m-ZrO$_2$, C$_\text{O}$-La$_\text{Zr}$ complex by HSE06 hybrid DFT → metastable E(0/+1) - E$_{VBM}$ 2.93 eV, metastable E$_{CBM}$ - E(0/+1) 2.28 eV, metastable E(−2/−1) - E$_{VBM}$ 3.89 eV, metastable E$_{CBM}$ - E(−2/−1) 1.32 eV, metastable E(−3/−2) - E$_{VBM}$ 3.38 eV, metastable E$_{CBM}$ - E(−3/−2) 1.83 eV
monoclinic HfO$_2$ (space group P2$_1$/c), N$_\text{O}$-Ta$_\text{Hf}$ complex by HSE06 hybrid DFT → metastable E(+3/+4) - E$_{VBM}$ 0.83 eV, metastable E$_{CBM}$ - E(+3/+4) 4.86 eV, metastable E(+2/+3) - E$_{VBM}$ 1.51 eV, metastable E$_{CBM}$ - E(+2/+3) 4.18 eV, metastable E(+1/+2) - E$_{VBM}$ 1.48 eV, metastable E$_{CBM}$ - E(+1/+2) 4.20 eV